Calculated properties

Experimentally, As2O5 (P212121) has a formation enthalpy of -924.9 kJ/mol. At the r²SCAN level, As$_{2}$O$_{5}$ (C2/c, No. 15) shows a heat of formation of -1.13 eV/atom.